Compound, Symmetry, Method, Result
Fe₇Pt, I4/mmm, PBEsol+DMFT, largest lasting moment of a d shell in the paramagnet 2.230 μB; largest instantaneous moment of a d shell 2.589 μB
SrRhIrGe₂, I4̄m2, PBEsol+DMFT, largest lasting moment of a d shell in the paramagnet 0.000 μB; largest instantaneous moment of a d shell 1.153 μB; mass enhancement of the quasiparticles 1.024